Calculations on a neutral magnesium-site vacancy (next to 4 Gd and 4 Mg) in GdMg3 in Fm-3m, #225 (32-atom simulation cell) with DFT-PBEsol (remark: not the ground state) yield an average outward relaxation of the first-neighbor shell around the defect of -0.170 Å and a maximum displacement of a host atom from its unrelaxed position of 0.388 Å.

With DFT-r2SCAN, we obtain for a neutral nitrogen-site vacancy (next to 1 Ga and 3 In) in AlGaIn4N6 in R3, #146 (24-atom simulation cell) an average outward relaxation of the first-neighbor shell around the defect of -0.048 Å and a maximum displacement of a host atom from its unrelaxed position of 0.212 Å.

Calculations on a neutral N vacancy (next to 3 Si and 1 Sn) in SnGe2Si3N8 in R3m (28-atom cell) with DFT-r2SCAN yield an average outward relaxation of the first-neighbor shell around the defect of -0.034 Å and a maximum displacement of a host atom from its unrelaxed position of 0.369 Å.

With DFT-r2SCAN, we obtain for a neutral niobium-site vacancy (site 1 of 3) in RuNb5 in P4/mmm, #123 (24-atom simulation cell) an average outward relaxation of the first-neighbor shell around the defect of -0.045 Å and a maximum displacement of a host atom from its unrelaxed position of 0.055 Å.

Calculations on a neutral cobalt-site vacancy (6-fold site) in Co7Hf4Ge3Si3 in R3m, #160 (34-atom simulation cell) with DFT-r2SCAN yield an average outward relaxation of the first-neighbor shell around the defect of 0.024 Å and a maximum displacement of a host atom from its unrelaxed position of 0.048 Å.

Calculations on a neutral palladium-site vacancy in SnZn2Pd4Ge in P4/mmm, #123 (32-atom simulation cell) with DFT-r2SCAN yield an average outward relaxation of the first-neighbor shell around the defect of -0.036 Å and a maximum displacement of a host atom from its unrelaxed position of 0.168 Å.

Calculations on a neutral sulfur-site vacancy in thiospinel MnSc2S4 (28-atom simulation cell) with DFT-r2SCAN (remark: not the ground state) yield an average outward relaxation of the first-neighbor shell around the defect of 0.686 Å and a maximum displacement of a host atom from its unrelaxed position of 1.777 Å.

With DFT-r2SCAN, we obtain for a neutral carbon-site vacancy (next to 3 Ti and 3 W) in WTi4C4N in R-3m, #166 (40-atom simulation cell) an average outward relaxation of the first-neighbor shell around the defect of 0.062 Å and a maximum displacement of a host atom from its unrelaxed position of 0.068 Å.

Calculations on a neutral Zr-on-Ti antisite (site 1 of 3) in Zr2Ti3NbN6 in Pm (24-atom cell) with DFT-r2SCAN yield an average outward relaxation of the first-neighbor shell around the defect of 0.060 Å and a maximum displacement of a host atom from its unrelaxed position of 0.112 Å.

With DFT-r2SCAN, we obtain for a neutral Ru vacancy in TaMn4Ru in F-43m (24-atom cell) an average outward relaxation of the first-neighbor shell around the defect of -0.024 Å and a maximum displacement of a host atom from its unrelaxed position of 0.033 Å.

Calculations on a neutral Sr-on-Ca antisite (site 2 of 2) in SrCa2YSe4 in P2/m (32-atom cell) with DFT-r2SCAN yield an average outward relaxation of the first-neighbor shell around the defect of 0.069 Å and a maximum displacement of a host atom from its unrelaxed position of 0.074 Å.

Calculations on a neutral In-on-Cr antisite in CrIn2Se4 in Imma (28-atom cell) with DFT-r2SCAN yield an average outward relaxation of the first-neighbor shell around the defect of 0.130 Å and a maximum displacement of a host atom from its unrelaxed position of 0.144 Å.

With DFT-r2SCAN, we obtain for a neutral Hf vacancy in Hf2CSe in P63/mmc (32-atom cell) an average outward relaxation of the first-neighbor shell around the defect of 0.115 Å and a maximum displacement of a host atom from its unrelaxed position of 0.115 Å.

Calculations on a neutral calcium-site vacancy in Al3PdCa2 in R-3m, #166 (24-atom simulation cell) with DFT-r2SCAN yield an average outward relaxation of the first-neighbor shell around the defect of -0.003 Å and a maximum displacement of a host atom from its unrelaxed position of 0.230 Å.

With DFT-r2SCAN, we obtain for a neutral rhodium-site vacancy in In3RhCa2 in P63/mmc, #194 (36-atom simulation cell) an average outward relaxation of the first-neighbor shell around the defect of 0.055 Å and a maximum displacement of a host atom from its unrelaxed position of 0.068 Å.

Calculations on a neutral aluminum-on-zirconium antisite defect in AlZrHf2 in P4/mmm, #123 (32-atom simulation cell) with DFT-r2SCAN yield an average outward relaxation of the first-neighbor shell around the defect of -0.043 Å and a maximum displacement of a host atom from its unrelaxed position of 0.089 Å.

Calculations on a neutral aluminum-site vacancy (site 3 of 6) in Al3As2Sb in P1, #1 (24-atom simulation cell) with DFT-PBEsol yield an average outward relaxation of the first-neighbor shell around the defect of -0.243 Å and a maximum displacement of a host atom from its unrelaxed position of 0.635 Å.

Calculations on a neutral rhodium-on-platinum antisite defect in PtRh3 in P63/mmc, #194 (24-atom simulation cell) with DFT-r2SCAN yield an average outward relaxation of the first-neighbor shell around the defect of -0.018 Å and a maximum displacement of a host atom from its unrelaxed position of 0.022 Å.

With DFT-r2SCAN, we obtain for a neutral germanium-site vacancy (site 3 of 9) in ordered Ge0.5625Si0.4375 in Cm, #8 (48-atom simulation cell) an average outward relaxation of the first-neighbor shell around the defect of -0.247 Å and a maximum displacement of a host atom from its unrelaxed position of 0.262 Å.

Calculations on a neutral nickel-on-phosphorus antisite defect in Ni5MnP in P4/mmm, #123 (28-atom simulation cell) with DFT-r2SCAN yield an average outward relaxation of the first-neighbor shell around the defect of 0.067 Å and a maximum displacement of a host atom from its unrelaxed position of 0.068 Å.

With DFT-r2SCAN, we obtain for a neutral niobium-site vacancy in WNbTiN3 in P-6, #174 (36-atom simulation cell) an average outward relaxation of the first-neighbor shell around the defect of 0.089 Å and a maximum displacement of a host atom from its unrelaxed position of 0.166 Å.

With DFT-r2SCAN, we obtain for a neutral La vacancy (8-fold site) in La3Ir3Ga2 in P21/m (32-atom cell) an average outward relaxation of the first-neighbor shell around the defect of -0.031 Å and a maximum displacement of a host atom from its unrelaxed position of 0.282 Å.

Calculations on a neutral ruthenium-site vacancy (site 1 of 2) in Al16Ru7Ti6 in Fm-3m, #225 (29-atom simulation cell) with DFT-r2SCAN yield an average outward relaxation of the first-neighbor shell around the defect of -0.012 Å and a maximum displacement of a host atom from its unrelaxed position of 0.367 Å.

Calculations on a neutral copper-site vacancy (next to 4 Al, 7 Cu and 3 Ru) in Al3Cu7Ru2 in P3m1, #156 (36-atom simulation cell) with DFT-r2SCAN yield an average outward relaxation of the first-neighbor shell around the defect of -0.170 Å and a maximum displacement of a host atom from its unrelaxed position of 2.206 Å.